| formula | symmetry | system | theory | remark | result |
|---|---|---|---|---|---|
| NaLi3H4 | Pmmm | -1.5% (100) biaxial strain | GW (G0W0@PBE) | - | calculated Eg 5.4 eV |
| Hf2ZrO6 | P-3m1 | - | r²SCAN+rVV10 | - | calculated Eg 4.0 eV |
| Pb3ZrNb2O9 | P4/mmm | -1% (001) biaxial strain | PET-OMat-S (machine-learned potential) | - | energy difference ΔE with respect to the unstrained lattice 3.036 meV/atom; average in-plane stress (σxx + σyy)/2 (tensile > 0) -3.482 GPa |
| L12 CrPt3 | Pm-3m | - | PBEsol | without LO-TO splitting | highest optical phonon frequency at Γ 208 cm-1 |